First-principles data

Calculations on a two-dimensional structure of monoclinic HfSeTe in Cm (thickness of 2 layers) with r2SCAN yield an EA of 4.85 eV.

Calculations on the (110) face of tetragonal Cd2OS in I-42d (d_slab = 3.9 Å) with MS2 yield an EA of 4.17 eV.

With mBEEF, we obtain for a two-dimensional structure of monoclinic Zr3S2Se3Te in Cm (1L) an EA of 5.24 eV.

Calculations on the (110) face of tetragonal BeCdSe2 in I-42d (d_slab = 8.0 Å) with vdW-DF-cx yield an EA of 3.81 eV.

With PBEsol, we obtain for the (100) surface of Cs2MoOCl5 in I4mm (14.3 Å film) an EA of 4.77 eV.

Calculations on the (010) face of monoclinic Ba2CN2I2 in C2/m (d_slab = 4.7 Å) with HISS yield an EA of 1.74 eV.

Calculations on the (010) face of monoclinic Ga3Al2As4Sb in Cm (d_slab = 4.1 Å) with HSE06 yield an EA of 3.45 eV.

Calculations on a (001) film of In2HfO5 (about 11 Å thick (on the ordered crystal's own axes), with Sc for the outermost In) with r2SCAN yield an EA of 2.03 eV.

With r2SCAN, we obtain for the (0001) surface of BeO in P63/m (4.1 Å film) an EA of 1.40 eV. As measured, BeO (P63mc) has an electron affinity of 1.5 eV.

With r2SCAN, we obtain for a two-dimensional structure of trigonal Li2ReBr6 in P-31m (thickness of 2 layers) (remark: not the ground state) an EA of 4.98 eV.

With TASK, we obtain for the (11-20) face of trigonal Pb2CdTe3 in P-3m1 (d_slab = 11.1 Å) an EA of 3.34 eV.

With BEEF-vdW, we obtain for the (100) face of tetragonal Sr4PbSe5 in I4/m (d_slab = 4.9 Å) an EA of 3.49 eV.

Calculations on the (110) face of pyrite-type MgTe2 (d_slab = 12.4 Å) with LDA yield an EA of 4.12 eV.

Calculations on the (11-20) face of trigonal In2Al2N3P in P3m1 (d_slab = 8.5 Å) with r2SCAN+SOC yield an EA of 4.11 eV.

With HSE06, we obtain for the (100) face of monoclinic Ga2Al3P5 in C2 (d_slab = 12.9 Å) an EA of 4.40 eV.

With r2SCAN, we obtain for a two-dimensional structure of monoclinic RhClI2 in C2/m (1L) an EA of 4.46 eV.